Within PET-OMat-S (machine-learned potential), Co3Cr2Cu in P4/mmm is found to have an average volume per atom of 10.9 Å3/atom.
Within r²SCAN-L, BiNb2S6 in C2/m (-1.5% biaxial strain in (001), no Poisson relaxation) is found to have an average DOS within approximately ±0.2 eV of the Fermi level of 0.154 states/eV per atom.
Within vdW-DF, Y3PBi2 in P-3m1 (remark: doubtful: it includes the strain energy of another functional's geometry) is found to have an E_f of -1.15 eV atom⁻¹.
Within PBEsol, CoLaPt3Rh in Imma (remark: not the ground state) is found to have an average DOS within approximately ±0.4 eV of the Fermi level of 1.040 states/eV per atom, a spin polarization ratio near the Fermi energy of -23.99 %, an isotropic shear modulus μ (Hill approximation) of 76.06 GPa, a VRH-averaged elastic modulus E of 200.3 GPa, a ν (Hill average) of 0.317 and a longitudinal wave speed c_L in a polycrystal of 4.453 km s⁻¹.
Within LDA, AlCdPt6 in P4/mmm (remark: doubtful: it includes the strain energy of another functional's geometry) is found to have an E_f of -0.43 eV atom⁻¹.
Al8Cu in I4/mmm (under biaxial strain of +2% in the (001) plane) was studied in PBEsol (remark: doubtful), where its strain energy E_s equals 7.322 meV/atom.
Within rVV10, C16H4Cl4N4 in P-1 (under biaxial strain of +0.5% in the (010) plane) (remark: doubtful) is found to have an electron band mass of 4.53 m_e.
Within PBEsol, CGeSi8 in R3m ([11-20] axis strained uniaxially by -1.5%) is found to have a calculated energy band gap of 0.00 eV.
Within M06-SX, NbSb2Si2Zr in P4mm is found to have an average DOS within approximately ±0.2 eV of the Fermi level of 0.181 states/eV per atom.
Within rMS-RPBEl, Pt2YZn3 in P6/mmm (remark: doubtful) is found to have an average DOS within approximately ±0.2 eV of the Fermi level of 0.450 states/eV per atom.
Within PET-OMat-S (machine-learned potential), CrMg6 in Fm-3m (remark: not the ground state) is found to have a bulk modulus B_0 of 35 GPa.
Within LDA (VWN), LuHBrI in P3m1 (remark: doubtful: it includes the strain energy of another functional's geometry) is found to have a total energy with respect to the P-3m1 configuration with 10% unlike-atom pairs of 0.061 meV/atom.
Within LDA, KNb2O6Y in I-42m (remark: doubtful: it includes the strain energy of another functional's geometry) is found to have an E_f of -2.97 eV atom⁻¹.
P2Se3 (diphosphorus triselenide) in P-3m1 was studied in HSE06+D3(BJ), where its E_f equals 0.08 eV atom⁻¹.
Within N12, F6In2MnZn in Fm-3m ([110] axis strained uniaxially by -2%) is found to have a net magnetic moment μ of 0.50 μ_B/atom.
Within r2SCAN, B2CaS6Y in R-3 (external pressure of 2 GPa) is found to have an average DOS within approximately ±0.2 eV of the Fermi level of 0.694 states/eV per atom.
FeMn3Pd4 in P2/m was studied in r2SCAN, where its average DOS within approximately ±0.2 eV of the Fermi level equals 0.481 states/eV per atom, its spin polarization ratio near the Fermi energy equals -51.63 % and its largest on-site spin moment equals 4.056 μB.
Within PBEsol, Fr2H6Ti in P-3m1 (remark: doubtful) is found to have an average high-frequency dielectric constant of 5.078 and a zero-frequency electronic refractive index (directional average) of 2.253.
NbPt2SSe5 in P3m1 was studied in rev-vdW-DF2, where its average DOS within approximately ±0.2 eV of the Fermi level equals 0.397 states/eV per atom.
Within PBEsol+DMFT, FePt2Rh in I-4m2 is found to have a maximum long-time d-shell magnetic moment in the paramagnetic phase of 2.630 μB and a largest unscreened (instantaneous) d-shell local moment of 2.853 μB.
GaPd6Te in P4/mmm was studied in r2SCAN, where its average DOS within approximately ±0.2 eV of the Fermi level equals 0.514 states/eV per atom, its isotropic shear modulus μ (Hill approximation) equals 42.72 GPa, its VRH-averaged elastic modulus E equals 117.6 GPa, its second-order elastic constant C11 equals 203.1 GPa, its second-order elastic constant C12 equals 135.3 GPa and its second-order elastic constant C13 equals 138.9 GPa.
Within PBEsol, BaCu2Si2Y in P-3m1 is found to have an E_f of -0.51 eV atom⁻¹.
Within HSE06, Pb4Po3Te in Pm-3m is found to have an E_f of -0.37 eV atom⁻¹.
famatinite-type AsCu3Se4 (under biaxial strain of +1.5% in the (110) plane) was studied in PBEsol+D3(BJ), where its average DOS within approximately ±0.2 eV of the Fermi level equals 0.343 states/eV per atom.